First-principles data

compound & space group & functional & mean atomic volume [Å^3/atom] \\
\hline
K4RaCl6 & Cmcm & r2SCAN+rVV10 & 31.4 \\